Simulation summary

Within TPSS, ScGaO3 [R32] is found to have an effective mass of electrons of 0.41 m_0.
Within DFT (r2SCAN), scandium aluminate [R3c] is found to have an effective mass of electrons of 3.38 m_0.
Within DFT (r2SCAN), Sc2AsPO8 [I-4m2] is found to have an effective mass of electrons of 0.90 m_0.
HgTiN2 [P3m1] was studied in AM05, where its effective mass of electrons equals 0.43 m_0.
Within GLLB-SC, SnGeSTe [R3m] is found to have an effective mass of electrons of 0.15 m_0.
Within DFT (PBEsol), Rb2Pb2Cl3IBr2 [Pmm2] is found to have an effective mass of electrons of 0.23 m_0.
Within revPBE+D3(BJ), Zn2Cd3S3Se2 [Cm] is found to have an effective mass of electrons of 0.11 m_0.
Within DFT (PBE), TlPbBr3 [Pnma] is found to have an effective mass of electrons of 0.41 m_0.
AlVC2 [P63mc] was studied in DFT (PBEsol), where its effective mass of electrons equals 0.62 m_0.
Within r2SCAN+D3(BJ), a sheet of Sn2S3Se [Cm] (1 layer) (remark: doubtful) is found to have an effective mass of electrons of 0.36 m_0.
SnSi3C4 [P-43m] was studied in DFT (PBE), where its effective mass of electrons equals 0.57 m_0.
Within r2SCAN+D4, Sb4SeS3Te2 [Pm] is found to have an effective mass of electrons of 0.25 m_0.
CsCl-type CsBr [Pm-3m] was studied in revPBE, where its effective mass of electrons equals 0.31 m_0.
Ga4AlAs5 [R3m] was studied in optB88-vdW (remark: doubtful: the gap is so narrow that the bands may be inverted), where its effective mass of electrons equals 0.02 m_0.
Within DFT (r2SCAN), Bi2O2IBr [Pmn21] is found to have an effective mass of electrons of 0.58 m_0.
Within PBE+D3(BJ), a sheet of BiSbSe2Te [R3m] (2 layers) is found to have an effective mass of electrons of 0.09 m_0.